Task: estimate the LAK result for Si_Al in an amorphous-Al₂O₃ stack between Mo(110) electrodes carrying 6.2×10¹⁴ additional O per cm² (in a-Al₂O₃, 9.3 Å from the outermost atomic plane of the electrode at interface 2, coordinated by 4 O, 8.9×10¹³ cm⁻²) (remark: one site in one model; a lone defect's would differ; not checked against measurements).
Answer: formation energy at the electrode's Fermi level (against Si and fcc Al) 1.96 eV

Task: estimate the DFT (PBEsol) result for C substituting for O in a stack of a-HfO₂ and a-SiO₂ between TiN(001) electrodes, with 1.7 extra O per nm² (in the electrode's outer plane at interface 2 (with the amorphous SiO2), at a site bonded to 1 Si + 1 Ti, 8.6×10¹³ per cm²) (remark: one site in one model; the defect moves or rebonds away from this site; includes a wider rearrangement of the stack; not checked against measurements).
Answer: E^f(EF = EF,electrode) with atomic chemical potentials μ from graphite and molecular O₂ 6.11 eV

Q: What does r2SCAN meta-GGA give for interstitial H in a stack of monoclinic HfO2(010) between TiN(001) electrodes with 3.7 more O per nm² (4.5 Å from the electrode's outer plane at interface 1, in the monoclinic HfO2, 9.4×10¹³ per cm²) (remark: one site in one model; only one void was searched; not checked against measurements)?
A: The E_f(EF,electrode) relative to molecular H₂ is 0.56 eV.

Task: estimate the HSE06 hybrid DFT result for substitutional Ti_Hf in a Mo(110)/m-HfO₂(010)/Mo(110) stack with 5.6 excess O atoms per nm² (7-fold O-coordinated site in m-HfO₂, 10.5 Å from the electrode's outermost plane at interface 2, 9.4×10¹³ cm⁻²) (remark: one site in one model; a hybrid's energy for a metal is a doubtful reference; not checked against measurements).
Answer: formation energy at the electrode Fermi energy with respect to hexagonal close-packed Ti and Hf 1.53 eV

Q: What does DFT (PBEsol) give for Cl interstitial in an Ru(0001)/amorphous HfO₂/Ru(0001) stack (interface 1, 1.8 Å from the electrode's surface plane, 10.5×10¹³ /cm²) (remark: one site in one model; not checked against measurements)?
A: The E_f(EF,electrode) relative to molecular Cl₂ is -1.83 eV.

Task: estimate the HSE06 hybrid DFT result for C-substituted O site in an a-ZrO₂ stack with TiN(001) electrodes on both sides and 5.2 more O per square nanometre (mixed Ti/Zr site (1 Ti, 2 Zr), 1.0 Å from the electrode's outermost plane at interface 1, 8.6×10¹³ cm⁻²) (remark: one site in one model; the defect moves or rebonds away from this site; includes another atom's leaving its site; includes a wider rearrangement of the stack; not checked against measurements).
Answer: E^f(EF = EF,electrode) with atomic chemical potentials μ from graphite and molecular O₂ 6.12 eV